RhH(PF3)4/O2 thermal ALD process for Rh on Rh(111), doses: 10 Pa for 2 s then 100 Pa for 10 s, with 5 s purges
functional: a mean-field microkinetic model on optB88-vdW//rev-vdW-DF2 (worse than guessing on published processes)
remark: this model missed its lab check; self-limited growth; the precursor alone deposits more if its residues can form a compound; not yet steady; growth that counts as self-limited may still rise with the dose
net number of Rh atoms deposited per unit area per cycle at 200 °C: 22 atoms/nm²